First-principles data

Crystal; System; Functional; Remark; Binding energy per atom against isolated adatoms (positive if bound) [eV]
Ag_6 on bare Si(100)-p(2×2) featuring buckled surface dimers, no passivation; lowest-energy structure found, unreacted with the surface; HSE06+D3(BJ)//r2SCAN+rVV10; "the same calculation in r2SCAN+rVV10 missed its lab check; may include a change of the surface itself; the program warned about an electronic state"; 0.24